Computed values

[r2SCAN molecular dynamics] bare monoclinic HfO2(-111), one impact of a neutral 5 eV H atom, incident along the normal, aimed at a point 0.1 Å from the highest Hf atom, on a line that passes 1.69 Å from O at the top and 0.10 Å from Hf 0.9 Å below the top, slab at 0 K, depths below the host's highest atom, negative above it (remark: one trajectory, not a mean): kinetic energy of the projectile (at 12.5 fs) = 4.96 eV, kinetic energy of the projectile (at 14.5 fs) = 4.96 eV, kinetic energy of the projectile (at 16.5 fs) = 4.86 eV, kinetic energy of the projectile (at 18.6 fs) = 4.82 eV
[r2SCAN+rVV10] CF2 adsorbed on F-terminated Si(100)-(2×1) with one F per dimer atom, coverage 0.85 per nm², reacted: its C on 2 Si, inserted into a surface bond, and in the surface 1 Si-Si bond opened (remark: not checked against measurements; other products may be lower): reactive adsorption energy from the gas (negative if exothermic) = -2.66 eV